First-principles data

At the DD-r2SCANH with spin-orbit coupling level, CaMg3Se4 (P3m1, #156) shows an excess of the smallest direct bandgap over the fundamental bandgap at the DD-r2SCANH level of 0.00 eV.